Calculated properties

Crystal	Space group	Case	Method	Enthalpy relative to the Pmm2 structure [meV/atom]
Na2 Nb1 O6 Ta1	Fm-3m, No. 225	at 12 GPa	rSCAN	2.34